First-principles data

We ran vdW-DF2 on a neutral S monovacancy (next to 1 Hg and 3 Zn) in trigonal Mg2HgZnS4 (P3m1) (supercell size: 32 atoms, reference: pure elements) (remark: doubtful: it includes the strain energy of another functional's geometry) and found that its defect formation energy is 2.12 eV.

We ran r²SCAN on a neutral I monovacancy in trigonal TlMnAsI6 (P312) (27-site supercell) and found that its mean outward displacement of first-shell atoms from the defect site is 0.157 Å and its maximum change in position of a host atom is 1.568 Å.

We ran r²SCAN on Ge substituting for Sb (site 1 of 3) in In2Al2PSb3 (Pm) (1 in 12) (remark: doubtful) and found that its substitution energy E_sub is 0.52 eV.

We ran LDA on monoclinic MnPtSe2S2 (P2/m) (remark: not the ground state) and found that its net magnetic moment μ is 0.48 μB/atom.

When H substituting for O (site 1 of 3) in langasite-type Ba3Ga3Si2NbO14 (H doping level: 7.14%) is calculated with r2SCAN+D3(BJ), the net spin magnetisation per cell is 1 Bohr magnetons and the maximum atom-resolved spin moment is 0.546 Bohr magnetons.

When a neutral Zr-on-Y antisite in YZrN2 (P4/mmm) (32-atom cell, from the pure elements) is calculated with HSE06 (remark: doubtful: it includes the strain energy of another functional's geometry), the defect formation energy is -0.17 eV.

We ran LDA on V2MoS6 (C2/m) and found that its average DOS within approximately ±0.2 eV of the Fermi level is 0.418 states/eV per atom.

When tetragonal K5AuO2Te (P4/mmm) is calculated with HSE06, the calculated widest DOS gap near the Fermi level E_F is 2.447 eV and the calculated electronic gap between occupied and empty levels is 2.447 eV.